With HISS, we obtain for O vacancy near the amorphous HfO2/amorphous In3GaZn2O8 interface (at a depth of 1.6 Å in amorphous In3GaZn2O8 from interface 2, with 1 Hf, 2 In and 1 Zn nearest neighbors) (remark: one site in one model; one charge is only metastable; the glass itself may hold the carrier; includes a wider rearrangement of the stack; a lower structure may be missing; the same calculation in HSE06 missed its lab check) a thermodynamic transition level ε(+2/0) relative to the valence band maximum of amorphous In3GaZn2O8 of 3.77 eV.